Simulation summary

harmonic transition-state theory on RPBE//rev-vdW-DF2 predicts that the reaction Ir(acac)* + H* → Ir* + Hacac* on Ir(211) (Hacac: acetylacetone (enol), acac: acetylacetonate) (remark: the saddle is only one stage's, and another may be higher; DFT didn't follow the whole path) has a log10(k_f/s⁻¹) at 200 °C, per site at unit coverages of -3.0, a log10(k_f/s⁻¹) at 300 °C, per site at unit coverages of -0.1, a log10(k_f/s⁻¹) at 400 °C, per site at unit coverages of 1.8 and a log10(k_rev/s⁻¹) at 300 °C, per site at unit coverages of 5.2.
DFT (r2SCAN) gives an In atom (bonded to 6 O; to 5 O without the defect; 2.90 Å from the defect) at an O vacancy (charge +2; the missing O was bonded to 4 In; nearest metals In at 1.8 Å, In at 2.4 Å, In at 2.9 Å, In at 3.0 Å and Zn at 3.2 Å) in amorphous oxide of In and Zn in the atomic ratio 5:1 (remark: such values missed their lab check, which had only other elements; a learned potential made the glass) a quadrupole coupling constant C_Q of ¹¹⁵In of -236 MHz and a quadrupolar asymmetry parameter η_Q of 0.12.
hybrid DFT (HSE06) predicts that Se on O's site in bixbyite In2O3 [Ia-3] (net spin 1 μB at charge +3 and 0 μB at charge +2, in a metastable form at charge +3) (remark: it has rearranged away from the named sites; one charge is never the lowest (negative U); such values missed their lab check) has a PL FWHM (0 K, electron capture, initial charge +3) of 0.47 eV.
r2SCAN+rVV10 on rescaled r2SCAN geometries gives F bound to the Mo vacancy in Mo2C (molybdenum carbide) [Pbcn] (F next to 3 Mo and 1 C) (remark: not checked against measurements) an interstitial F–vacancy binding energy without zero-point correction (positive = attractive) of 2.39 eV and a vacancy trap binding energy for the fluorine interstitial (attraction positive, r2SCAN ZPVE included) of 2.38 eV.